Compound & Case & Theory & Bond length from Sr to ammonia [Å] & Bond length from Sr to hydroxide [Å] & Shortest bond length from Sr to water [Å] & Longest bond length from Sr to water [Å] \\
\hline
aqueous [Sr(NH3)(OH)(H2O)5]⁺ & pentagonal bipyramidal, singlet & B3LYP-D4/C-PCM with no outer waters & 2.719 & 2.351 & 2.621 & 2.639 \\